bare (110) face of molybdenum, reaction AlCl3 → AlCl* + Cl* + Cl* (in which further bonds part too), 1.12 nm² cell, gas at 10 Pa
functional: transition-state theory on r2SCAN+rVV10
remark: this method missed its lab check on sticking probabilities; the saddle may be that of another motion; with estimated vibrations
log10 of the prefactor of the reaction from the adsorbed state in s⁻¹ (250 °C): 12.4
log10 of the rate constant of the reaction from the adsorbed state in s⁻¹ (250 °C): 10.1

amorphous HfO2 with 6.7 OH per nm², reaction Hf(NEtMe)4 → HfC12H32N4(H)* (in which the surface's O-H bond parts, with what it took from the surface in brackets; Hf(NEtMe)4 = tetrakis(ethylmethylamido)hafnium) at a full inhibitor layer of acetylacetone (enol) (bound by Hacac + OH* → C5H7O2* + H2O; 3.3 per nm²), 1.19 nm² cell, gas at 10 Pa
functional: transition-state theory on rev-vdW-DF2//r2SCAN+rVV10
remark: not checked against measurements; a product has no bond to the surface, and might desorb; crowded by its periodic images; one patch of a glass that a learned potential made; the product can fall back, so it assumes a further step that takes 1 s; with estimated vibrations
log10 of the net rate per site in s⁻¹, ignoring competing reactions (150 °C): -28.6
log10 of the net rate per site in s⁻¹, ignoring competing reactions (250 °C): -26.6
log10 of the net rate per site in s⁻¹, ignoring competing reactions (350 °C): -25.3

Si-CH3-terminated amorphous SiO2 (4.1 groups per nm²), reaction Hf(NEtMe)4 → Hf(NEtMe)3* + NEtMe* (opening one of the surface's Si-O bonds; Hf(NEtMe)4 = tetrakis(ethylmethylamido)hafnium), 1.45 nm² cell, gas at 10 Pa
functional: transition-state theory on HSE06-D3(BJ)//r2SCAN+rVV10
remark: r2SCAN+rVV10 missed its lab check on sticking probabilities; a lower path may exist; may include the release of crowding strain; one patch of a glass that a learned potential made; the saddle covers only part of the step; the slab may have a lower form
log10 of the net rate per site in s⁻¹, ignoring competing reactions (150 °C): -19.3
log10 of the net rate per site in s⁻¹, ignoring competing reactions (250 °C): -17.2
log10 of the net rate per site in s⁻¹, ignoring competing reactions (350 °C): -15.7
log10 of the net rate per site in s⁻¹, ignoring competing reactions (450 °C): -14.7

p(2×2) asymmetric-dimer structure of clean Ge(100), reaction Si2H6 → SiH3* + SiH3*, 1.28 nm² cell, gas at 10 Pa
functional: transition-state theory on rev-vdW-DF2//r2SCAN+rVV10
remark: this method missed its lab check on sticking probabilities; a higher saddle may lie on the way; a lower path may exist; an unconfirmed saddle; the product may have a lower form; with estimated vibrations
log10 of the net rate per site in s⁻¹, ignoring competing reactions (150 °C): -4.5
log10 of the net rate per site in s⁻¹, ignoring competing reactions (250 °C): -3.7
log10 of the net rate per site in s⁻¹, ignoring competing reactions (350 °C): -3.0
log10 of the net rate per site in s⁻¹, ignoring competing reactions (450 °C): -2.7

bare Cu(111), reaction C5H9O2* → C5H9O* + O* at a full inhibitor layer of pivalic acid (bound by tBuCOOH → C5H9O2* + ½ H2; 3.4 per nm²), 1.48 nm² cell
functional: RPBE//r2SCAN+rVV10
remark: r2SCAN+rVV10 missed its lab check on layers' densities and losses; other bonds change too; the products may lie far above their lowest places
reaction energy (to the adsorbed products): 2.17 eV

clean TiN(100), reaction [C2H5S2]* + Ru(tmm)(CO)3 → [C2H5S2]Ru(tmm)(CO)2* + CO (Ru(tmm)(CO)3 = tricarbonyl(trimethylenemethane)ruthenium) at a full inhibitor layer of 1,2-ethanedithiol (bound by ethanedithiol → C2H5S2* + ½ H2; 3.4 per nm²), less one molecule per cell,, 1.78 nm² cell, gas at 10 Pa
functional: transition-state theory on rev-vdW-DF2//r2SCAN+rVV10
remark: not checked against measurements; a higher saddle may lie on the way; an unconfirmed saddle; the reference layer relaxed to a lower form; with estimated vibrations
Arrhenius activation energy of the reaction from the adsorbed state (250 °C): 1.74 eV
log10 of the rate constant of the reaction from the adsorbed state in s⁻¹ (250 °C): -3.7
log10 of the reaction probability per collision (250 °C): -16.0

bare W(110), reaction MoCl5 → MoCl4* + Cl* at a full inhibitor layer of (dimethylamino)dimethyl(3,3,3-trifluoropropyl)silane (bound by SiMe2(C2H4CF3)(NMe2) → SiC6H13NF3* + CH3*; 1.3 per nm²), less one molecule per cell,, 1.48 nm² cell
functional: optB88-vdW//r2SCAN+rVV10
remark: not checked against measurements; other bonds change too
reaction energy (from the separated reactants to the adsorbed products): -7.58 eV

amorphous Al2O3 with 7.2 OH per nm², reaction O-H* + MoCl5 → O-MoCl4* + HCl at a full inhibitor layer of benzoic acid (bound by PhCOOH + OH* → C7H5O2* + H2O; 4.5 per nm²), less one molecule per cell,, 1.11 nm² cell
functional: r2SCAN+rVV10
remark: an unconfirmed saddle; one patch of a glass that a learned potential made; other bonds change too; the slab has a lower form
Bader charge of the reacting O atom at the transition state: -1.17 e
Bader charge of the reacting H atom at the transition state: 0.50 e
Bader charge of the reacting Mo atom at the transition state: 2.21 e
Bader charge of the reacting Cl atom at the transition state: -0.51 e

Si(100)-2×1:Cl, with a single Cl on every dimer atom, reaction Cl* + Si3H8 → H* + SiH(SiH3)2Cl, 1.18 nm² cell, gas at 10 Pa
functional: transition-state theory on ωB97M-V//r2SCAN+rVV10
remark: r2SCAN+rVV10 missed its lab check on sticking probabilities; with estimated vibrations
Arrhenius activation energy of the reaction from the adsorbed state (250 °C): 1.69 eV
log10 of the rate constant of the reaction from the adsorbed state in s⁻¹ (250 °C): -5.0
log10 of the reverse rate constant in s⁻¹ (250 °C): -4.4
log10 of the reaction probability per collision (250 °C): -18.6

bare (0001) face of ruthenium, reaction [C4H9S]* + Hf(MeCp)2Me2 → Me* + [C4H9S]Hf(MeCp)2Me (Hf(MeCp)2Me2 = dimethylbis(methylcyclopentadienyl)hafnium) at a full inhibitor layer of butanethiol (bound by BuSH → C4H9S* + ½ H2; 5.7 per nm²), less one molecule per cell,, 1.57 nm² cell, gas at 10 Pa
functional: transition-state theory on rev-vdW-DF2//r2SCAN+rVV10
remark: not checked against measurements; from a constrained structure, not a true saddle; with estimated vibrations
log10 of the rate constant of the reaction from the adsorbed state in s⁻¹ (250 °C): -32.0

a-Si2N2O with NH2, OH and NH surface densities of 1.7, 3.4 and 3.4 nm⁻², reaction O-[C3H9Si]* + Hf(NMe2)4 → O-Hf(NMe2)3* + [C3H9Si]NMe2 (Hf(NMe2)4 = tetrakis(dimethylamido)hafnium) at a full inhibitor layer of (dimethylamino)trimethylsilane (bound by SiMe3(NMe2) + H* → SiC3H9* + C2H7N; 2.5 per nm²), 1.18 nm² cell, gas at 10 Pa
functional: transition-state theory on rev-vdW-DF2//r2SCAN+rVV10
remark: not checked against measurements; an unconfirmed saddle; its edge-sharing tetrahedra may be unusually reactive; one patch of a glass that a learned potential made; the slab has a lower form; with estimated vibrations
log10 of the net rate per site in s⁻¹, ignoring competing reactions (150 °C): -36.2
log10 of the net rate per site in s⁻¹, ignoring competing reactions (250 °C): -31.0
log10 of the net rate per site in s⁻¹, ignoring competing reactions (350 °C): -27.5

model native oxide of Mo: a-MoO3, 4.1 OH nm⁻², reaction [C2H5O]* + MoO2Cl2 → Cl* + [C2H5O]MoO2Cl at a full inhibitor layer of ethanol (bound by EtOH + OH* → C2H5O* + H2O; 3.4 per nm²), 1.46 nm² cell, gas at 10 Pa
functional: transition-state theory on HSE06-D3(BJ)//r2SCAN+rVV10
remark: not checked against measurements; a structure isn't fully relaxed; from a constrained structure, not a true saddle; one patch of a glass that a learned potential made; with estimated vibrations
Arrhenius activation energy of the reaction from the adsorbed state (400 °C): 0.37 eV
log10 of the rate constant of the reaction from the adsorbed state in s⁻¹ (400 °C): 10.4
log10 of the reverse rate constant in s⁻¹ (400 °C): 13.1
log10 of the reaction probability per collision (400 °C): -1.7

β-Si3N4(0001) with 6.0 Cl and 6.0 NH per nm², reaction N-H* + HfCl4 → N-HfCl3* + HCl, 1.50 nm² cell
functional: r2SCAN+rVV10
length of the new Hf-N bond in the product: 2.32 Å

Cu2O(100) with 5.6 bridging OH per nm² (a model of copper's native oxide), carrying the product of O-H* + RuCpEt(CO)2 → O-RuEt(CO)2* + CpH, reaction RuEt(CO)2* + H2 → RuH(CO)2* + C2H6, 1.43 nm² cell, gas at 10 Pa
functional: transition-state theory on HSE06-D3(BJ)//r2SCAN+rVV10
remark: not checked against measurements; a higher saddle may lie on the way; its electronic state is in doubt; the path was followed in a higher electronic state; the precursor's own reaction is doubtful
log10 of the net rate per site in s⁻¹, ignoring competing reactions (150 °C): -9.8
log10 of the net rate per site in s⁻¹, ignoring competing reactions (250 °C): -7.4
log10 of the net rate per site in s⁻¹, ignoring competing reactions (350 °C): -5.8
log10 of the net rate per site in s⁻¹, ignoring competing reactions (450 °C): -4.6